Computed values

Crystal	Symmetry	System	Method	Remark	Result
Ru	P63/mmc	cleavage along a (0001) plane doped with Zr at Ru sites, zirconium sheet concentration 3.95/nm², equivalent to 1 in every 4 primitive planar cells, neutral supercell, split at an interlayer distance of 2.13 Å	r²SCAN	-	cohesive stress at a rigid separation of 0.25 Å 27.9 GPa; cohesive stress at a rigid separation of 0.45 Å 34.6 GPa; cohesive stress at a rigid separation of 0.57 Å 35.4 GPa; cohesive stress at a rigid separation of 0.65 Å 35.2 GPa; cohesive stress at a rigid separation of 0.9 Å 31.7 GPa; cohesive stress at a rigid separation of 1.4 Å 20.8 GPa
a-Ga-Zn-O (cation ratio Ga:Zn = 1:1)	-	mean spectrum of 8 random O atoms, non-defective cell, melt-quench realization 4, spectrum broadened by 1 eV, photon energies calibrated using the experimental ZnO peak	r2SCAN with a full core hole	not checked against measurements; a learned potential made the glass	maximum cross section σ_max of the sole O K-edge absorption peak 1.04 Mb
MoO2(acac)2 adsorbed on Mo(110) precovered with 9.1 NH per nm²	-	1.75 nm² cell, acac: acetylacetonate	rev-vdW-DF2	this method missed its lab check on clean surfaces; the layer rearranges into a higher form than its reference, and a lower one may exist; an adsorbed state may be short-lived; the layer has a lower arrangement that the search missed	change in adsorption energy relative to the clean surface (positive = weaker binding) 1.17 eV
hydroxylated hexagonal La2O3(0001) (10.0 OH nm⁻²)	-	reaction O-AlMe2* + H2O → O-AlMe(OH)* + CH4 (co-reactant's ligand exchange; following O-H* + AlMe3 → O-AlMe2* + CH4; the grafted Al is bonded to one O and one OH of the surface), 1.20 nm² surface cell	transition-state theory on rev-vdW-DF2//r2SCAN+rVV10	r2SCAN+rVV10 missed its lab check on barriers; a higher saddle may lie on the way; the barrier may be largely the molecule's release from another site	log10(k/s⁻¹) from the adsorbed state at 400 °C 5.0
TiN(111) with a complete O monolayer at the would-be N positions and 1/3 ML of H bound to O	-	N atom (in C12H35HfN4; bonded to 2 C and Hf) of reacted Hf(NEtMe)4 (turned into C12H35HfN4 (with H3 from the slab, on O)), adsorption density 0.62 nm⁻²	r2SCAN on r2SCAN+rVV10 geometries	an idealized termination; other products may be lower; the hole is probably overscreened in this small cell; a charge-transfer final state, so the main line may lie higher	final-state Bader charge of N, including the core-hole charge -1.19 e; ΔN_Bader of the adsorbate (core-hole state minus ground state, overestimates charge transfer) 0.70
rutile SnO2	-	osmium substitutional on tin, charge +1, spin 3/2, about D2h symmetry, nucleus: Sn with 6 O at 2.05 to 2.11 Å, 3.21 Å from the atom with the most spin, mean of 2 alike	DD-PBE0 on HSE06 geometries	the isotropic part lacks core polarization	Fermi contact term of the ¹¹⁹Sn hyperfine interaction -209 MHz; A_dip(¹¹⁹Sn) (A∥ = A_iso + 2A_dip) -6.43 MHz
SiH3SiHSiH3 adsorbed on the (010) surface of ScSi with mixed Sc/Si termination (lattice parameters c < a < b)	-	-	optB88-vdW//rev-vdW-DF2	the same calculation in rev-vdW-DF2 missed its lab check	formation energy relative to SiH4(g) and H2(g) -1.85 eV
ZrF4(100) in the β phase	-	reaction Zr(dmae)2* + F* + Hdmae(g) → Zr(dmae)3* + HF(g) (dmae = 2-dimethylaminoethoxide) at a top Zr atom (originally bonded to 6 F), 1.54 nm² surface cell	HSE06-D3(BJ)//r2SCAN+rVV10	not checked against measurements; a state may be metastable	reaction energy of the ligand uptake step 0.49 eV
germanium (100) surface, initially bare with p(2×2) buckled dimers, with 9.4 × 10¹⁴ I atoms/cm² adsorbed	-	1.28 nm² surface cell	HSE06//r2SCAN+rVV10	a rebuilt layer, which a real surface needn't reach; r2SCAN+rVV10 missed its lab check on level shifts	shift of the vacuum level from the unmodified surface, relative to the potential deep in the slab 1.15 eV
gaseous TaCl4(OSiMe3)	-	name: tetrachloro(trimethylsiloxo)tantalum	binary-encounter-Bethe (BEB) theory on G0W0 levels//ωB97X-D3(BJ)	not checked against measurements	electron collisional ionisation rate coefficient in a Maxwellian plasma with kT_e = 2 eV 5.5e-16 m³/s; electron collisional ionisation rate coefficient in a Maxwellian plasma with kT_e = 3 eV 5.5e-15 m³/s; electron collisional ionisation rate coefficient in a Maxwellian plasma with kT_e = 5 eV 4e-14 m³/s; electron collisional ionisation rate coefficient in a Maxwellian plasma with kT_e = 10 eV 2.2e-13 m³/s
amorphous In-Ga-Zn oxide (In:Ga:Zn = 4:1:1)	-	O atom (bonded to 3 In and 1 Zn; 2.77 Å from the defect) at an O vacancy (charge +2; the missing O was bonded to 2 In, 1 Ga and 1 Zn; nearest metals Zn at 2.2 Å, Ga at 2.3 Å, In at 2.5 Å, In at 2.5 Å and Ga at 3.2 Å)	r²SCAN	such values missed their lab check; a learned potential made the glass; includes a lasting rearrangement of the glass	¹⁷O NMR quadrupolar coupling parameter C_Q 3.56 MHz; asymmetry parameter η of the electric field gradient tensor 0.71
monoclinic Ga2O3	-	lithium substitutional on gallium, charge +1, spin 3/2, on the Ga site with 4 O at a mean 1.84 Å, about Cs symmetry, nucleus: O with 3 Ga at 1.85 to 2.01 Å, 4.91 Å from the atom with the most spin, mean of 2 alike	HSE06	the ground state is unsure	isotropic hyperfine parameter a for ¹⁷O -12.3 MHz; electron–nuclear dipolar coupling constant T for ¹⁷O (A∥ = A_iso + 2T) -8.45 MHz; ¹⁷O NQCC 3.12 MHz; η_Q 0.10; ∫(ρ↑ − ρ↓) dV over the atom's Voronoi cell 0.143 electrons; net s-electron spin within the atom's projector augmented-wave sphere 0.005 electrons
hydroxylated (101) face of α-cristobalite SiO2 with 4.9 OH nm⁻² present as single silanols	-	band of the torsion of OH bonded to Si (one mode per cell) at the reacting site before the step Hf-O-H* + SiMe3(NMe2) → Hf-O-SiMe3* + HNMe2 (earlier: HfCl4 binds at O-H and loses Cl as HCl, then H2O replaces the grafted group's Cl with OH, releasing HCl (three times)), cell area 1.6 nm²	r2SCAN+rVV10	-	participation of the named motion in the band 76 %
baddeleyite-type HfO2	-	oxygen vacancy neighboring a lutetium substitutional on hafnium, O site, CN = 3 (Hf), d_avg = 2.08 Å, M = 0 μB (q = -1), 1 μB (q = -2)	HSE06	the pair isn't bound at some charges; from an extrapolated curve; such values missed their lab check	Franck–Condon relaxation energy in charge state -2 after a vertical transition from charge state -1 0.71 eV; mean number of phonons emitted (Huang–Rhys factor) on relaxing in charge state -2 from the charge -1 geometry 17
aqueous conversion of [Pb(SO4)(OH)(H2O)]⁻ (distorted trigonal pyramidal, singlet, ligand bound by 1 sulfuryl O) to [Pb(SO4)(OH)(H2O)2]⁻ (seesaw, singlet, ligand bound by 1 sulfuryl O)	-	balanced by liquid water; ligand, in any protonation state: sulfate	PBE0-D3(BJ)/SMD//B3LYP-D4 with no outer waters	not checked against measurements	standard Gibbs energy change (ΔG°, 25 °C) 14.1 kJ/mol
(0001) slab in vacuum with 6 cation layers cleaved from bulk wurtzite AlN (space group P6_3mc)	-	2×2 lateral cell of 33 Å², positive face decorated with OH⁻ and negative face with H⁺, 1 per face per cell	LDA on r2SCAN+rVV10 geometries	not checked against measurements; unsure, as the film's gap is nearly or fully closed in r2SCAN+rVV10; includes the effect of the field from its faces' net charge; the bare film is only metastable; it may have no barrier to the lower form; only metastable	ΔE per surface charge pair added by H2O uptake, vs. the bare slab (negative if favorable) -6.320 eV